First-principles data

1. InGaZnO<sub>4</sub> (amorphous, low density, 5.24 g/cm³), Zn atom (bonded to 4 O; 2.10 Å from the defect) at an O vacancy (charge +2; the missing O was bonded to 1 In, 2 Ga and 1 Zn; nearest metals Ga at 1.9 Å, Ga at 2.0 Å, Zn at 2.1 Å, In at 2.5 Å and Zn at 3.7 Å): LAK on r²SCAN geometries (remark: such values missed their lab check; a learned potential made the glass; includes a lasting rearrangement of the glass; the sign means little, as η is near 1) nuclear quadrupole coupling constant C_Q of ⁶⁷Zn 26.2 MHz